First-principles data

With HSE06 fit to orders, we obtain for tetragonal La₂W₂O₇ in No. 88 (transition: Curie) a mean-field TC from exchange constants fitted to HSE06 energies of magnetic configurations of 251 K, a HSE06 Weiss constant from a fit to ordered spin states of 251 K, a HSE06 spin-wave bandwidth from exchange constants fitted to magnetic orderings of 102 meV and a spin stiffness D (HSE06, fit to magnetic orderings) of 119 meV Å².
With HSE06 fit to orders, we obtain for monoclinic V₅Tc₅O₂₄ in No. 5 (transition: Curie) a mean-field TC from exchange constants fitted to HSE06 energies of magnetic configurations of 220 K, a HSE06 Weiss constant from a fit to ordered spin states of -338 K and a HSE06 spin-wave bandwidth from exchange constants fitted to magnetic orderings of 48 meV.
With HSE06 fit to orders, we obtain for tetragonal Ba₃Mn₄Zn₄As₄Te₅ in No. 115 (transition: Curie) a mean-field TC from exchange constants fitted to HSE06 energies of magnetic configurations of 1140 K, a HSE06 Weiss constant from a fit to ordered spin states of -1977 K and a HSE06 spin-wave bandwidth from exchange constants fitted to magnetic orderings of 128 meV.
Calculations on inverse spinel nickel manganite in No. 91 (transition: Curie) with HSE06 fit to orders yield a mean-field TC from exchange constants fitted to HSE06 energies of magnetic configurations of 185 K, a HSE06 Weiss constant from a fit to ordered spin states of -95 K, a HSE06 spin-wave bandwidth from exchange constants fitted to magnetic orderings of 67 meV and a spin stiffness D (HSE06, fit to magnetic orderings) of 80 meV Å². Experiment gives NiMn2O4 (Fd-3m) a Curie-Weiss temperature of -392 K.